DFT results

| Formula | Space group | Functional | Remark | Enthalpy of mixing ΔH<sub>mix</sub> from the R3m end members KNbS<sub>3</sub> and KTaS<sub>3</sub> [meV per atom] |
|---|---|---|---|---|
| K<sub>4</sub>Ta<sub>3</sub>NbS<sub>12</sub> | R3m, #160 | GGA-PBEsol | doubtful: the cell and its end members may not have kept one structure | -0.214 |
| K<sub>2</sub>TaNbS<sub>6</sub> | Pm, #6 | LDA | doubtful: it includes the strain energy of another functional's geometry | -0.422 |